Calculated properties

At the r2SCAN+D3(BJ) level, SnGeS₄ (space group P2/m, No. 10) shows a calculated bandgap of 1.09 eV.

According to GGA-PBE, Pd5AuAl9 (space group P31m) (middle pair) has a N(E) within ~0.4 eV of EF of 0.226 states/eV per atom and a pair binding energy (negative = bound) of 0.064 eV.

According to PBE+D4, a sheet of Bi3SbTe6 (space group Cm) (1 layer) (remark: doubtful: it includes the strain energy of another functional's geometry) has an E_f of -0.12 eV atom⁻¹.

At the HSE06@PBE level, the (11-20) surface of Cd2HgS2Se (space group P3m1) (4.3 Å film) shows a calculated bandgap of 2.52 eV.